Zn4Cd3S3Se4 (R3m)
functional: r2SCAN
ΔEf: -0.60 eV atom⁻¹

AgAuTi2 (Pmma)
functional: SCAN+rVV10
remark: doubtful: it includes the strain energy of another functional's geometry
ΔEf: -0.38 eV atom⁻¹

InB5N4P2 (P-6m2)
functional: rVV10
ΔEf: 0.61 eV atom⁻¹

MnCa3N3 (Cmcm)
functional: AM05
remark: not the ground state; doubtful: it includes the strain energy of another functional's geometry
ΔEf: -1.07 eV atom⁻¹